Simulation summary

crystal; space group; case; functional; result
YIr2B2C; I4/mmm, tetragonal; -; r²SCAN; c-axis resistivity scaling figure of merit (ρ_0λ) 15.91 10⁻¹⁶ Ω m²
LaAgAlSi2; I4mm, tetragonal; -; r²SCAN; c-axis resistivity scaling figure of merit (ρ_0λ) 46.54 10⁻¹⁶ Ω m²
Ta3Si; I4/mmm, tetragonal; -; GGA-PBEsol; c-axis resistivity scaling figure of merit (ρ_0λ) 12.44 10⁻¹⁶ Ω m²
KPt2As2; I4/mmm; -; r²SCAN; c-axis resistivity scaling figure of merit (ρ_0λ) 203.4 10⁻¹⁶ Ω m²
Ba2Ag2SnAs; P-6m2, hexagonal; -; GGA-PBEsol; c-axis resistivity scaling figure of merit (ρ_0λ) 153.7 10⁻¹⁶ Ω m²
La2Sb; P4/nmm, tetragonal; -; r²SCAN; c-axis resistivity scaling figure of merit (ρ_0λ) 41.58 10⁻¹⁶ Ω m²
SrAg2P2; I4/mmm; on the lattice of SrPd2P2; GGA-PBEsol; c-axis resistivity scaling figure of merit (ρ_0λ) 38.67 10⁻¹⁶ Ω m²
TiRhPt; P63/mmc, hexagonal; -; r²SCAN; c-axis resistivity scaling figure of merit (ρ_0λ) 8.620 10⁻¹⁶ Ω m²
RbAu5; P6/mmm, hexagonal; -; GGA-PBEsol; c-axis resistivity scaling figure of merit (ρ_0λ) 14.68 10⁻¹⁶ Ω m²
Ag2GaSn; P4/mmm, tetragonal; -; GGA-PBEsol; c-axis resistivity scaling figure of merit (ρ_0λ) 9.779 10⁻¹⁶ Ω m²
ZnAgIn; P4/nmm; on the lattice of AuAgIn; GGA-PBEsol; c-axis resistivity scaling figure of merit (ρ_0λ) 16.41 10⁻¹⁶ Ω m²
AgLaPt; P4/nmm, tetragonal; constrained to the MgLaPt lattice; r²SCAN; c-axis resistivity scaling figure of merit (ρ_0λ) 17.00 10⁻¹⁶ Ω m²
BaNi2Ga2; I4/mmm; -; GGA-PBEsol; c-axis resistivity scaling figure of merit (ρ_0λ) 19.09 10⁻¹⁶ Ω m²
Mg2Ga; P4/nmm, tetragonal; -; r²SCAN; c-axis resistivity scaling figure of merit (ρ_0λ) 22.61 10⁻¹⁶ Ω m²
Ta2CuAl; I4/mmm, tetragonal; -; SOGGA; c-axis resistivity scaling figure of merit (ρ_0λ) 29.85 10⁻¹⁶ Ω m²
CaLa2InN; P4/mmm, tetragonal; -; GGA-PBEsol; "c-axis resistivity scaling figure of merit (ρ_0λ) 33.86 10⁻¹⁶ Ω m²; Voigt-Reuss-Hill Poisson ratio ν_VRH 0.232; polycrystalline P-wave velocity 4.597 km s⁻¹; speed of sound (shear waves, polycrystal) 2.716 km s⁻¹; elastic Debye temperature θ_D 305.8 K"
PtZnAg2; P-6m2, hexagonal; constrained to the PtAuAg2 lattice; r²SCAN; c-axis resistivity scaling figure of merit (ρ_0λ) 17.81 10⁻¹⁶ Ω m²
Cu2Ag; P4/nmm; -; GGA-PBEsol; c-axis resistivity scaling figure of merit (ρ_0λ) 7.826 10⁻¹⁶ Ω m²
tetragonal BaNi2As2; I4/mmm; -; GGA-PBEsol; c-axis resistivity scaling figure of merit (ρ_0λ) 22.53 10⁻¹⁶ Ω m²
TiGeSi; P4/mmm, tetragonal; constrained to the WGeSi lattice; r²SCAN; c-axis resistivity scaling figure of merit (ρ_0λ) 10.77 10⁻¹⁶ Ω m²
Ca3AgGa2; P4/mmm; -; r²SCAN; c-axis resistivity scaling figure of merit (ρ_0λ) 16.70 10⁻¹⁶ Ω m²
CuAgSn; R-3m, rhombohedral; -; r²SCAN; c-axis resistivity scaling figure of merit (ρ_0λ) 22.96 10⁻¹⁶ Ω m²
PdNiAgSn; I-4m2, tetragonal; -; GGA-PBEsol; c-axis resistivity scaling figure of merit (ρ_0λ) 7.775 10⁻¹⁶ Ω m²
CaTiIr2; P4/mmm; -; r²SCAN; c-axis resistivity scaling figure of merit (ρ_0λ) 9.663 10⁻¹⁶ Ω m²